Calculated properties

| Compound | Symmetry | Method | net spin moment [μB/atom] |
|---|---|---|---|
| trigonal TaNaSb2O6 | P-31c | r²SCAN | 0.00 |